Computed values

Cr3Si-type Mo3Os, crystal structure from r2SCAN
functional: r2SCAN
mean Fermi velocity: 4.34 ×10⁵ m/s

Au2Nb3 (space group No. 139), crystal structure from r2SCAN
functional: PBEsol
mean Fermi velocity: 4.44 ×10⁵ m/s

GeHfMo (space group No. 62), r2SCAN-optimized geometry with lattice parameters b < a < c
functional: r2SCAN
mean Fermi velocity: 4.39 ×10⁵ m/s

Sr3Tl5 (space group Cmcm), r2SCAN structure, axes b < a < c
functional: r2SCAN + SOC
mean Fermi velocity: 3.29 ×10⁵ m/s

C7Lu4 (space group No. 14), crystal structure from r2SCAN, cell edges a, c, b in order of increasing length
functional: LAK
remark: its Fermi surface is small, so slight doping could change this greatly; it has a gap, or nearly one, in some functional, so may be no metal
mean Fermi velocity: 3.39 ×10⁵ m/s

O4Pd2Y (space group No. 88), crystal structure from r2SCAN
functional: HSE06
mean Fermi velocity: 6.37 ×10⁵ m/s

Hf5P7Pd9 (space group No. 38), crystal structure from r2SCAN, cell edges a, c, b in order of increasing length
functional: PBEsol
mean Fermi velocity: 2.46 ×10⁵ m/s

CsC8 (cesium graphite) (space group No. 191), crystal structure from r2SCAN
functional: PBEsol
mean Fermi velocity: 6.47 ×10⁵ m/s

MoNiP (space group No. 189), crystal structure from r2SCAN
functional: HSE06
mean Fermi velocity: 2.93 ×10⁵ m/s

AgCl3Cs (space group No. 139), crystal structure from r2SCAN
functional: PBEsol
remark: without dispersion, so weakly bound layers or chains may lie too far apart
mean Fermi velocity: 4.95 ×10⁵ m/s

Cd4Pt2Sr (space group No. 136), crystal structure from r2SCAN
functional: PBEsol
mean Fermi velocity: 8.56 ×10⁵ m/s

Ni2Sb2Sr (space group No. 139), crystal structure from r2SCAN
functional: r2SCAN
mean Fermi velocity: 6.37 ×10⁵ m/s

Re3B (space group Cmcm), r2SCAN structure, axes a < c < b
functional: r2SCAN
mean Fermi velocity: 5.13 ×10⁵ m/s

α-Al3Y, crystal structure from r2SCAN
functional: r2SCAN
mean Fermi velocity: 7.12 ×10⁵ m/s

TiNiSi-type LaPtSn, r2SCAN-optimized geometry with lattice parameters b < a < c
functional: r2SCAN
mean Fermi velocity: 3.81 ×10⁵ m/s

AsNiTa (space group No. 62), r2SCAN-optimized geometry with lattice parameters b < a < c
functional: HSE06
mean Fermi velocity: 6.34 ×10⁵ m/s

RhAs (space group Pnma), r2SCAN structure, axes b < a < c
functional: HSE06
mean Fermi velocity: 5.28 ×10⁵ m/s

RuTaTe4 (space group No. 31), relaxed using the r2SCAN functional, a the shortest axis and c the longest
functional: r2SCAN
remark: without dispersion, so weakly bound layers or chains may lie too far apart
mean Fermi velocity: 2.75 ×10⁵ m/s

Ag4Sc (space group No. 87), crystal structure from r2SCAN
functional: PBEsol
mean Fermi velocity: 6.21 ×10⁵ m/s

Al3Ni2Y (space group No. 191), crystal structure from r2SCAN
functional: r2SCAN
mean Fermi velocity: 5.67 ×10⁵ m/s

BaNiSn3 (space group No. 107), crystal structure from r2SCAN
functional: r2SCAN
mean Fermi velocity: 7.03 ×10⁵ m/s

Ca2CdPd2 (space group No. 71), relaxed using the r2SCAN functional, a the shortest axis and c the longest
functional: HSE06
mean Fermi velocity: 9.24 ×10⁵ m/s

Sn2Y (space group No. 63), r2SCAN-relaxed structure, c < a < b
functional: LAK
mean Fermi velocity: 8.52 ×10⁵ m/s

Be12W (space group No. 139), crystal structure from r2SCAN
functional: r2SCAN
mean Fermi velocity: 8.17 ×10⁵ m/s